DFT results

compound	space group	method	result
Ni3Sr4O9	No. 150	r2SCAN+U	mean atomic volume 13 Å³/atom
Rh2Te5	No. 2	r2SCAN+rVV10	mean atomic volume 24 Å³/atom
Ga4Na3CsSb16	No. 6	r2SCAN+rVV10	mean atomic volume 32 Å³/atom
ScCdCuTl2Te4	No. 8	phonons at Γ and the response to a field (r2SCAN)	static relative permittivity supplied to AMSET 25.9; ħω_po 12 meV